Within r²SCAN, Sr$_{3}$In$_{2}$Ge (Cmcm) is found to have a calculated energy band gap of 0.0 eV.